First-principles data

PdCa2H4 [I4/mmm] by WC (remark: without LO-TO splitting) => highest-frequency Γ mode without LO–TO splitting 1767 cm-1
Ga5NP4 [R3m] by GFN1-xTB (tight binding) (remark: without LO-TO splitting) => highest-frequency Γ mode without LO–TO splitting 431 cm-1